Simulation summary

Compound  Case  Method  Remark  Result
a-InGaZnO4 cooled at a rate of 3 × 10¹² K/s  Ga atom (bonded to 5 O; 3.78 Å from the defect) at an O vacancy holding two H (charge +2; as one H on metal and a hydroxyl; the missing O was bonded to 1 In, 1 Ga and 2 Zn; nearest metals Ga at 1.9 Å, Zn at 2.1 Å, Zn at 2.5 Å, In at 2.6 Å and Ga at 3.5 Å)  LAK on r²SCAN geometries  such values missed their lab check; a learned potential made the glass; includes a lasting rearrangement of the glass  ⁷¹Ga quadrupole coupling constant (C_Q) -17.2 MHz
alpha-quartz SiO2  Pt interstitial (Pt_i), charge -1, spin 1/2, about C1 symmetry, nucleus: O with 2 Si at 1.60 to 1.63 Å, 3.17 Å from the atom with the most spin  HSE  this charge is never the stable one  ¹⁷O principal hyperfine coupling constant (smallest in magnitude) -11.4 MHz; principal component of A(¹⁷O) with the second-largest magnitude -11.5 MHz; oxygen-17 hyperfine interaction tensor eigenvalue farthest from zero -17.9 MHz; core contribution to the ¹⁷O Fermi contact term 1.35 MHz